First-principles data

| crystal | symmetry | method | mean atomic volume [Å³/atom] |
|---|---|---|---|
| Mn3PtNi4 | Cmmm | r2SCAN | 12.4 |